bare Mo(110) slab, Si atom (bonded to 3 O and C) of intact adsorbed Si(nPr)(OMe)3, coverage = 0.65/nm2 by r²SCAN ΔSCF on r²SCAN+rVV10 geometries (remark: its lab check passed, but had no case like this; at best metastable, as a reacted form is lower) → binding energy of the Si 2p3/2 photoemission line (zero at the Fermi level, calibrated using one measured line) 103.31 eV
bare Al(111), band of the antisymmetric Al-F stretch of F bonded to two Al (one mode per cell) at the reacting site after the step MoF6 → MoF5* + F*, 1.1 nm² cell by r²SCAN+rVV10 (remark: such values missed their lab check in r2SCAN+rVV10; the product may have lower forms) → harmonic frequency ω 397 cm⁻¹
H-saturated Si(111) (one H per top Si) after 5.2 nm⁻² of exchange, F replacing H, one impact of a neutral 25 eV Ar atom, normal incidence, impact parameters 1.28 Å to F (1.6 Å above the surface) and 1.25 Å to Si (0.1 Å below), slab at 0 K, depth measured from the topmost host atom, positive inward by r²SCAN molecular dynamics (remark: one trajectory, not a mean) → projectile depth at 32.6 fs -1.43 angstrom, projectile depth at 39.9 fs -0.86 angstrom, projectile depth at 87.9 fs 1.50 angstrom, projectile depth at 227.4 fs 1.92 angstrom, projectile depth at 336.9 fs 0.83 angstrom, projectile depth at 498.9 fs 1.56 angstrom
a single Au adatom at an A step (with a square microfacet) of Zr(0001) by DFT-PBEsol (remark: the same calculation in r2SCAN+rVV10 missed its lab check on barriers) → upper-terrace surface diffusion activation energy, hop mechanism 0.161 eV, barrier to adatom hopping along the ascending step edge, on the lower terrace side 0.400 eV, downhill hopping barrier across the step, from the upper edge 0.549 eV, Ehrlich–Schwoebel barrier for hopping (step-descent saddle energy minus terrace saddle energy) 0.589 eV, step-down diffusion barrier via atomic exchange, relative to the upper-edge site 0.227 eV, additional step-edge barrier for exchange descent, taken as descent saddle energy minus terrace saddle energy 0.268 eV
clean (-111) facet of m-HfO2, band of the Hf-Cl stretch of Cl bonded to Hf (one mode per cell) at the reacting site after the step HfCl3* → HfCl2* + Cl* (earlier: HfCl4 dissociates at its bond to Cl), 1.3 nm² surface cell by rev-vdW-DF2 (remark: the product may have lower forms) → bond length averaged over the stretching bonds 2.339 angstrom
an O vacancy in amorphous In-Ga-Zn oxide (In:Ga:Zn = 2:1:1), 171-atom sample no. 4 by HISS + transition-state theory with r²SCAN prefactors (remark: a learned potential made the glass; not checked against measurements; corrected for the glass's own relaxation) → log D (base 10, D in cm²/s) at 100 °C with EF pinned at the CBM and trapping in the 0 charge state -17.2, log D (base 10, D in cm²/s) at 200 °C with EF pinned at the CBM and trapping in the 0 charge state -13.9, log D (base 10, D in cm²/s) at 300 °C with EF pinned at the CBM and trapping in the 0 charge state -11.8, log D (base 10, D in cm²/s) at 400 °C with EF pinned at the CBM and trapping in the 0 charge state -10.4
carborundum (space group F-43m), carbon interstitial at the Si-core Lomer edge dislocation, Burgers vector 1/2⟨110⟩, line along ⟨110⟩, glide plane (001), core structure: 5/7 ring, one defect per 12.3 Å of line by HSE06 on r²SCAN geometries (remark: the same calculation in r2SCAN missed its lab check in Si; the crystal between the cell's cores is strongly sheared) → defect–dislocation interaction energy, attraction counted as positive, Fermi energy 0.34 eV above the valence band edge 3.74 eV, defect–dislocation interaction energy, attraction counted as positive, Fermi energy 2.18 eV above the valence band edge 4.40 eV
adsorbate-free wurtzite-type ZnO(10-10), surface Zn atom (bonded to 3 O, and to C of the adsorbate; 0.2 Å above the adsorbate-free surface's top heavy atom) beside the adsorbed product of the step ZnEt2 → ZnEt* + Et*, coverage = 0.75/nm2 by r²SCAN ΔSCF on r²SCAN+rVV10 geometries (remark: its lab check passed, but had no case like this; the product may have lower forms) → zinc 2p3/2 core-electron binding energy shift (ΔCEBE) from the same level in the substrate -0.15 eV, initial-state Zn 2p3/2 chemical shift referenced to the substrate signal 0.10 eV, ΔBE_final(Zn 2p3/2) vs. substrate peak -0.25 eV